Computed values

With r2SCAN+rVV10, we obtain for Ca3Ga3TaSi2O14 in P321 an E_f of -2.96 eV atom⁻¹. Calculations on CrOCl in Pmmn with optB86b-vdW yield a rigidity modulus μ of the isotropic aggregate of 30.3 GPa, a Young's modulus (isotropic average) of 73.9 GPa, a ν_iso of 0.219, an elastic tensor component C11 of 146 GPa, an elastic tensor component C12 of 27.2 GPa and an elastic tensor component C13 of 14.9 GPa.